| Compound | Case | Theory | Remark | ⁶⁷Zn C_Q [MHz] |
|---|---|---|---|---|
| amorphous InGaZnO4 of low density (5.24 g/cm³) | Zn atom (bonded to 4 O at 1.93 to 2.11 Å), defect-free, quenched sample 8 | LAK on r2SCAN geometries | such values missed their lab check; a learned potential made the glass | 18.4 |